Mo(110) (clean surface), C atom (bonded to 2 H, C and Si) of intact adsorbed (3-aminopropyl)triethoxysilane, adsorbed at a surface density of 0.65 × 10¹⁴ per cm²; RPBE ΔSCF on r²SCAN+rVV10 geometries (remark: its lab check passed, but had no case like this); C 1s binding energy (referenced to the Fermi level, calibrated to one measured line) 284.81 eV
one extra Co atom in a BPSG network with three B and two P to every 14 Si, charge q = 0, average of all cells; HSE06 on r²SCAN geometries (remark: not checked against measurements; the glass is a bond-switching model); barrier to diffuse 10 Å from its lowest-energy site 2.35 eV
BAs in F-43m, C on As's site at the As core of the 30° Shockley partial, Burgers vector 1/6⟨112⟩, line along ⟨110⟩, glide plane (111), core structure: glide set, with its core atoms paired along the line, one defect per 13.5 Å of line; DFT (r2SCAN) (remark: this method missed its lab check in Si; includes the potential of a charged line, which depends on the cell); dislocation binding energy for a Fermi level 0.11 eV above the valence band maximum, positive if attractive 0.85 eV; dislocation binding energy for a Fermi level 0.7 eV above the valence band maximum, positive if attractive 0.85 eV
a-InGaZnO (In:Ga:Zn = 3:1:2), Zn atom (bonded to 4 O; 3.14 Å from the defect) at interstitial H (charge +1; as a hydroxyl; nearest metals Zn at 2.3 Å, Zn at 2.5 Å, Zn at 2.8 Å, Ga at 3.1 Å and Zn at 3.1 Å); HSE06 on r²SCAN geometries (remark: such values missed their lab check; a learned potential made the glass); ⁶⁷Zn NQCC (C_Q) -20.8 MHz
W in Im-3m, #229, random distribution of Hf on the W sublattice, 3.0 for every 100 atomic sites of the perfect crystal; r²SCAN on PBEsol geometries; approximate percentage of the projected density of states at EF on W atoms 97 %; approximate percentage of the projected density of states at EF on Hf atoms 3 %
otherwise H-covered diamond(001)-2×1, reaction H(g) + CH3* → CH4(g) (abstraction by a radical) at a surface C atom, a neighbouring C bears H, 1.01 nm² cell; ωB97M-V//r²SCAN+rVV10 with a CCSD(T) cluster correction (remark: r2SCAN+rVV10 missed its lab check on barriers); Ea (relative to the adsorbed state) 1.46 eV; TS energy vs. separated reactants 1.45 eV; activation energy of the reverse reaction starting from the adsorbed products 2.24 eV; overall reaction barrier, maximum energy rise from any state to a subsequent state, including product desorption 1.46 eV
amorphous silicon nitride with excess silicon and 13 at.% incorporated H (SiN:H, simulated as Si52N56H16), reaction Si-Si + NH3 → Si-NH2 + H-Si of one molecule with one Si-Si bond, one site selected for a low-lying transition state, d(Si–Si) = 2.6 Å, attacked Si with 2 N and 2 Si neighbors, leaving Si with 1 N and 3 Si, ∠ at the latter = 109°, 112° and 126° from this bond; transition-state theory on r²SCAN+rVV10 (remark: not checked against measurements; the glass is a bond-switching model; a higher saddle may lie on the way; no tunnelling or back reaction); pre-exponential factor including the ZPE term at 900 °C (log10 of the value in s⁻¹) 13.3
V3Si in Pm-3n, randomly placed Si vacancies, 6.2 per 100 lattice sites, or 25% of the Si sites, begun with parallel moments; DFT-PBEsol (remark: many defects may have changed form on relaxing); typical dNN(Si–Si) 3.92 Å; typical distance d(Si–V) to the closest V atom 2.53 Å; typical dNN(V–V) 2.30 Å